DFT results

Formula & Symmetry & Functional & Work function W of the 2D sheet [eV] & Monolayer total magnetic moment [μB per formula unit] & Geometric thickness of one layer (without vdW radii) [Å] & Lattice strain on going from bulk to free-standing monolayer [%] & Bulk interlayer spacing [Å] & Shortest interatomic distance between layers [Å] \\
\hline
MnTe2 & R-3m & r2SCAN+rVV10 & 4.86 & 3.08 & 3.15 & -4.0 & 6.43 & 3.36 \\